- monoclinic Li1 Mo1 O6 Ta1 (P2₁/c): r2SCAN meta-GGA enthalpy of formation -2.52 eV atom⁻¹
- tetragonal Hg1 Na2 O2 (I4/mmm): r²SCAN+rVV10 enthalpy of formation -1.23 eV atom⁻¹
- trigonal Li1 Mg1 Sb2 Y1 (P3m1): r2SCAN meta-GGA enthalpy of formation -0.95 eV atom⁻¹
- orthorhombic Ga1 H2 Y1 (Cmcm): r2SCAN meta-GGA enthalpy of formation -0.57 eV atom⁻¹
- orthorhombic H2 Ta1 (Pnma): r2SCAN meta-GGA enthalpy of formation -0.11 eV atom⁻¹
- orthorhombic Al1 Mg1 Zn1 (Amm2): r2SCAN meta-GGA enthalpy of formation -0.08 eV atom⁻¹
- orthorhombic La1 N2 (Immm): DFT (PBEsol) enthalpy of formation -0.87 eV atom⁻¹
- hexagonal B2 Pt3 Sr1 (P6/mmm): r2SCAN meta-GGA enthalpy of formation -0.54 eV atom⁻¹
- rhombohedral Ca3 Mg3 O12 Te2 (R3): r2SCAN meta-GGA enthalpy of formation -2.45 eV atom⁻¹
- antifluorite Be₂C: HSE06 hybrid DFT enthalpy of formation -0.30 eV atom⁻¹; vs experimental value: formation enthalpy = -116.9 kJ/mol (298 K)
- HgTeO3 (Pnma): r2SCAN meta-GGA enthalpy of formation -0.81 eV atom⁻¹; vs experimental value: HgTeO3 (phase not stated): formation enthalpy = -441.62 kJ/mol
- tetragonal K1 Pb1 Pd1 (P4/nmm): r2SCAN meta-GGA enthalpy of formation -0.33 eV atom⁻¹